Computed values

Al₃Sc [Pm3̄m], chlorine trapped by the scandium vacancy
functional: RPBE on rescaled r2SCAN geometries
remark: not checked against measurements
log10 of the vacancy concentration per host atom required to trap 50% of the Cl at 100 °C: -34.3
log10 of the vacancy concentration per host atom required to trap 50% of the Cl at 400 °C: -18.8
log10 of the vacancy concentration per host atom required to trap 50% of the Cl at 800 °C: -11.7

HfBr₄ adsorbed on the Si-terminated HfSi(210) surface (b < c < a)
functional: rev-vdW-DF2
remark: this method missed its lab check on binding energies
ΔG_ads (harmonic approximation, 200 °C, 10 Pa): -1.39 eV
ΔG_ads (harmonic approximation, 300 °C, 10 Pa): -1.11 eV
ΔG_ads (harmonic approximation, 400 °C, 10 Pa): -0.83 eV

amorphous In-Ga-Zn oxide (In:Ga:Zn = 1:2:1), Zn atom (bonded to 4 O; 3.92 Å from the defect) at interstitial H (charge -1; as H on metal; nearest metals Zn at 1.5 Å, Ga at 2.1 Å, In at 3.3 Å, Zn at 3.4 Å and Ga at 3.5 Å)
functional: DFT (r2SCAN)
remark: not checked against measurements; a learned potential made the glass; usually not the lowest form at this charge; includes a lasting rearrangement of the glass; without the cell's charged background, about 0.2 eV higher per unit of positive charge; with the core hole its sign may differ
ΔEB(Zn 1s, initial state) with respect to the pristine-film Zn average: 0.10 eV
defect-induced initial-state shift in the Zn 1s binding energy of the same atom: 0.03 eV

C11b MoSi2(110) / 2 atomic planes of rock-salt TiN(001) / C11b MoSi2(110) junction, listed from the bottom up, matched at 6:12:6 surface cells, strained by up to 2.5%, each crystal's close-packed rows turned from the last one's by 3° then 3°
functional: LAK + Landauer transport
remark: the same calculation in r2SCAN missed its lab check on sharp joins of pure metals; an idealized interface; sensitive to the cell, as the crystal has few channels
Sharvin-corrected specific resistance: 9.18 fΩ m²
electron reflection coefficient R (mean): 48.8 %
Landauer–Büttiker conductance per unit area: 0.05316 ×10¹⁵ S/m²

amorphous HfO2 with 6.7 OH per nm², surface Hf atom (bonded to 6 O, and to As of the adsorbate; 3.3 Å below the adsorbate-free surface's top heavy atom) beside intact adsorbed AsH3, coverage 0.84 per nm²
functional: r2SCAN ΔSCF on r2SCAN+rVV10 geometries
remark: its lab check passed, but had no case like this; one small patch, and a learned potential made the glass; less sure for a transition metal in a compound
Hf 4f7/2 binding energy shift relative to the substrate peak: 0.24 eV
initial-state component of the Hf 4f7/2 binding energy shift with respect to the substrate line: 0.19 eV
final-state contribution to the Hf 4f7/2 core-level shift relative to the substrate peak: 0.05 eV

SiCl4 adsorbed on α-cristobalite SiO2(101) with 4.9 NH2 per nm², coverage 0.61 per nm², intact
functional: RPA@PBEsol//r2SCAN+rVV10
remark: not checked against measurements; the surface is metastable, as it has a lower form
ΔE_ads (negative means binding): -0.34 eV

gas-phase ligand exchange Rh(CH2CHCHCH2)Cp + AlH3 → RhH(CH2CHCHCH2) + AlH2Cp
functional: transition-state theory with Eckart tunneling on PBE0-D3(BJ)//ωB97X-D3(BJ)
remark: not checked against measurements; in ωB97M-V at 300 °C it's limited by the products' separation, so only an upper bound; one step's saddle wasn't found in DFT
log10(k∞/cm³ molecule⁻¹ s⁻¹) at 100 °C: -28.0
log10(k∞/cm³ molecule⁻¹ s⁻¹) at 200 °C: -23.5
log10(k∞/cm³ molecule⁻¹ s⁻¹) at 300 °C: -20.5
log10(k∞/cm³ molecule⁻¹ s⁻¹) at 400 °C: -18.4

CH₃NC(CH₃)NCH₂ on a ScSi(010) surface terminated by both Sc and Si atoms (indexed with c < a < b)
functional: detailed balance with unit sticking on rev-vdW-DF2
remark: this method missed its lab check on binding energies; the program warned about an electronic state
desorption rate constant at 200 °C, log10(k/s⁻¹): -16.1
desorption rate constant at 300 °C, log10(k/s⁻¹): -10.0
desorption rate constant at 400 °C, log10(k/s⁻¹): -5.8

3C-SiC (F-43m) with Te on 3.12% of the C sites (1.5×10²¹ cm⁻³), periodic array of neutral dopants, at the undoped r2SCAN lattice, no spin-orbit coupling
functional: HSE06 on r2SCAN geometries
remark: not checked against measurements
Fermi level position above the CBM (pristine host, same electron density, compensating jellium): 1.010 eV

Pnma Rh2Si(010) under a thin melt-quenched SiO2 layer, layer of 37 atoms per nm², mean of 2 samples, 80 Å² surface cell
functional: LAK + Boltzmann transport
remark: the same calculation in r2SCAN missed its lab check on pure metals; a learned potential made the layer; a wider cell would probably scatter more
1 - p (0 for a specular surface): 0.675
direction-averaged (ρ − ρ_bulk)·d per surface of a thick film: 16.18 μΩ cm nm
resistivity size-effect coefficient per surface, Δρ × t, thick-film limit, transport along [100]: 21.58 μΩ cm nm
resistivity size-effect coefficient per surface, Δρ × t, thick-film limit, transport along [001]: 10.78 μΩ cm nm

PH* dissociation to H* and P* on the Ru(0001) surface
functional: rev-vdW-DF2
dTS(P-H), breaking bond: 1.91 Å
modulus of the imaginary harmonic frequency of the transition structure on a rigid slab: 412 1/cm
q_ads(TS), net Bader charge: -0.16 e
change in forward activation energy on including zero-point energy: -0.08 eV

a-TiO₂ slab with 4.1 surface OH per nm², reaction O-H* + Mo(NMe2)4 → O-Mo(NMe2)3* + HNMe2 (Mo(NMe2)4 = tetrakis(dimethylamido)molybdenum), 1.46 nm² cell
functional: r2SCAN+rVV10
remark: this method missed its lab check on barriers; a lower path may exist; an electron probably moves on adsorption; one patch of a glass that a learned potential made
activation barrier from the adsorbed state: 0.72 eV

amorphous gallium zinc oxide with an atomic Ga:Zn ratio of 1:2, Ga atom (neighbours O at 1.87, 1.96, 2.00 and 2.21 Å; nearest metal Zn at 2.86 Å; 1.7 Å from the defect) with the most spin in its sphere at an O vacancy (charge +1; the missing O was bonded to 1 Ga and 2 Zn; nearest metals Ga at 1.7 Å, Zn at 1.9 Å, Zn at 2.3 Å, Ga at 3.0 Å and Ga at 3.5 Å)
functional: LAK on r2SCAN geometries
remark: a learned potential made the glass; this form is never the stable one in HSE06
local s spin magnetization inside the PAW sphere: 0.104 electrons
p component of the local spin magnetization in the PAW sphere: 0.078 electrons
d component of the site-projected spin magnetisation (PAW sphere): 0.004 electrons

reaction 1/3 [MoF5]3(g) + 5 HCOOH(g) → Mo(s) + 5 CO2(g) + 5/2 H2(g) + 5 HF(g)
functional: ωB97M-V with measured sublimation enthalpies
remark: this method missed its lab check
enthalpy of reaction at 298 K: -0.15 eV

wurtzite ZnO [P63mc], interstitial P, in the growth that favours it most, with chemical potentials relative to the elements of -0.73 eV for P
functional: r2SCAN with HSE06 band edges
remark: a lower state may be missing; an unsure finite-size correction; the guest may have taken a host atom's site; not checked against measurements
formation energy at the VBM for charge state +5: -6.04 eV
formation energy at the VBM for charge state +4: -4.09 eV
formation energy (EF = Eg/2): 0.32 eV

amorphous multicomponent oxide with In, Ga and Zn cations in a mole ratio of 3:1:2, Ga atom (bonded to 5 O at 1.87 to 2.07 Å), defect-free, quenched sample 4
functional: DFT (r2SCAN)
remark: such values missed their lab check; a learned potential made the glass
⁷¹Ga quadrupole coupling constant (C_Q): -13.1 MHz
quadrupolar asymmetry: 0.19

tetragonal (P4mm) PbTiO₃(001) sandwiched between RuO₂-terminated SrRuO₃(001) electrodes under short-circuit conditions, 21 cation planes thick, ending in PbO, cubic perovskite SrRuO3 strained to fit the film, abrupt single-domain model, planes counted from the interface that the polarization points away from
functional: r2SCAN+rVV10
remark: not checked against measurements
layer-projected DOS at the Fermi energy, cation layer 7: 9e-07 per eV per cation
layer-projected DOS at the Fermi energy, cation layer 8: 7.6e-07 per eV per cation
layer-projected DOS at the Fermi energy, cation layer 9: 4.9e-08 per eV per cation
layer-projected DOS at the Fermi energy, cation layer 10: 4.7e-08 per eV per cation
layer-projected DOS at the Fermi energy, cation layer 11: 1e-08 per eV per cation
layer-projected DOS at the Fermi energy, cation layer 12: 1.3e-07 per eV per cation

a free-standing (111) film of 3 cation layers cut from polar orthorhombic (Pca21) Hf0.5Zr0.5O2, polar axis c, Hf and Zr in alternate planes, with 1 × (OH⁻ added on the positive face and H⁺ added on the negative face) per 45 Å² cell
functional: PBEsol on r2SCAN+rVV10 geometries
remark: not checked against measurements
surface energy per unit area (mean of both faces, relative to the crystal and free H2O at 0 K): 0.97 J m-2
formation energy relative to monoclinic P21/c bulk and gas-phase H₂O at 0 K: 513.2 meV per cation
bulk energy difference ΔE, parent phase minus monoclinic (P21/c) phase: 55.2 meV per cation
E_ads per charge pair put on the faces of the bare film by taking up H₂O (negative if favourable): -1.777 eV

threefold-coordinated Si atom bonded to two N and one O, close to the Si₄O₅N₂/Si(001) interface, 4.1 Å into the amorphous Si4O5N2 from interface 1, total charge 0, reaction: Si-H → bare Si + H on a nearby anion
functional: r2SCAN + transition-state theory with a kT/h prefactor
remark: one path at one site in one model; an end point may not be fully relaxed; more than one step, with one saddle converged; not checked against measurements
log10 kr (s⁻¹, ZPE-corrected, T = 125 °C): -1.7
log10 kr (s⁻¹, ZPE-corrected, T = 400 °C): 4.5

the gas-phase dissociative ionization e⁻ + ReF5 → ReF4⁺ + F + 2 e⁻
functional: B2GP-PLYP-D3(BJ)//ωB97X-D3(BJ)
remark: not checked against measurements
thermochemical threshold at 0 K: 13.80 eV

an isolated pair of neutral Ar and Ba atoms, lowest electronic state found, spin-unrestricted
functional: scalar-relativistic r2SCAN
2M_S at R = 4 Å: 0.00

diamond cubic Si [Fd-3m], In on Si's site next to Zn on Si's site, charge -1
functional: DFT (r2SCAN)
remark: such values missed their lab check; one k-point can split like atoms by about 0.3 eV; the frozen core may make Si's shifts 10 to 20% too large
initial-state Si 2p core-level binding-energy shift relative to the perfect crystal, averaged over 3 atoms 2.9 Å from the defect center: -0.78 eV
initial-state Si 2p core-level binding-energy shift relative to the perfect crystal, averaged over 3 atoms 3.2 Å from the defect center: -0.54 eV
initial-state Si 2p core-level binding-energy shift relative to the perfect crystal, averaged over 2 atoms 4.0 Å from the defect center: -0.36 eV
initial-state Si 2p core-level binding-energy shift relative to the perfect crystal, averaged over 3 atoms 4.7 Å from the defect center: -0.22 eV
initial-state Si 2p core-level binding-energy shift relative to the perfect crystal, averaged over 3 atoms 5.0 Å from the defect center: -0.13 eV

aqueous oxidation of the Si-Si bond of SiH2-SiH2 in the ring SiH2(SiH2)3 (a cluster model of amorphous silicon) by peracetic acid, 3 further explicit waters, etchant at 1 mol/L, multistep oxidation
functional: ωB97M-V/C-PCM//B3LYP-D4
remark: this method missed its lab check
ΔG(separated reactants → reactant complex) at 25 °C: 29.9 kJ/mol
Gibbs energy of the uncleaved intermediate referenced to infinitely separated reactants at 25 °C: 92.6 kJ/mol
Gibbs free energy of TS2 (Si–O bond formation, Si–Si and O–O bond cleavage, 2 H transfers) relative to the separated reactants at 25 °C: 105.1 kJ/mol
ΔG of the product complex vs. separated reactants (25 °C): -503.0 kJ/mol

Ti-substituted ZrO₂ with the tetragonal P42/nmc structure and an Ti cation fraction of 3.12%, stress-free, one quasi-random Zr31TiO64 cell
functional: DFT (PBEsol)
remark: not checked against measurements
average high-frequency dielectric constant ε∞: 5.62